- rubidium copper telluride RbCuTe3 (C2/c, No. 15), (001) facet, thickness t = 15.4 Å: HSE06 hybrid DFT (remark: doubtful: it includes the strain energy of another functional's geometry) γ_surf 0.18 J m-2
- (100) Sn3Si6C surface (Imm2, No. 44), thickness t = 7.8 Å: DFT-LDA (remark: doubtful: it includes the strain energy of another functional's geometry) γ_surf 0.86 J m-2
- hafnium molybdenum germanide Hf2Mo3Ge4 (P21/c, No. 14), (100) facet, thickness t = 12.8 Å: r2SCAN+D3(BJ) γ_surf 2.00 J m-2
- (11-20) BaSrZn2SiSn surface (P3m1, No. 156), thickness t = 8.9 Å: r2SCAN+SOC (remark: doubtful: it includes the strain energy of another functional's geometry) γ_surf 0.79 J m-2
- Ca2CdAsSb (Cmc21), (100) surface, 8.8 Å film: PET-MAD-S 1.6 (machine-learned potential) γ_surf 0.87 J m-2
- Pt-Cu-Zn compound PtCu3Zn (C2/m, No. 12), (100) facet, thickness t = 8.2 Å: PET-MAD-S 1.6 (machine-learned potential) γ_surf 1.63 J m-2
- francium rubidium oxide FrRbO4 (C2/m, No. 12), (010) facet, thickness t = 8.5 Å: HSE06 hybrid DFT (remark: doubtful: it includes the strain energy of another functional's geometry) γ_surf 0.04 J m-2
- Ca-Pd-Au compound Ca3Pd2Au7 (C2/m, No. 12), (100) facet, thickness t = 13.5 Å: HSE06 hybrid DFT (remark: doubtful: it includes the strain energy of another functional's geometry) γ_surf 0.89 J m-2
- Nb-Au compound Nb8Au (I4/mmm, No. 139), (100) facet, thickness t = 14.5 Å: HSE06 hybrid DFT (remark: doubtful: it includes the strain energy of another functional's geometry) γ_surf 2.97 J m-2
- cesium magnesium bromide Cs2MgBr4 (I4/mmm, No. 139), (100) facet, thickness t = 5.4 Å: SCAN+rVV10 (remark: doubtful: it includes the strain energy of another functional's geometry) γ_surf 0.20 J m-2
- BaSr2In3 (P4/mmm), (110) surface, 8.6 Å film: HSE12s (remark: doubtful: it includes the strain energy of another functional's geometry) γ_surf 0.53 J m-2
- V-Mo compound V7Mo2 (C2/m, No. 12), (100) facet, thickness t = 17.9 Å: DFT (PBEsol) γ_surf 3.18 J m-2